bare TiN(100) surface, reaction [C6H5N]H* + MoO2(acac)2 → [C6H5N]MoO2(acac)* + Hacac (MoO2(acac)2 = bis(acetylacetonato)dioxomolybdenum) at a full inhibitor layer of aniline (bound by aniline → C6H6N* + ½ H2; 4.5 per nm²), less one molecule per cell,, 1.78 nm² cell by optB88-vdW//r2SCAN+rVV10 (remark: not checked against measurements) → adsorbed-product state energy with respect to the isolated reactants -0.82 eV, reaction energy including product desorption, relative to the separated reactants -0.96 eV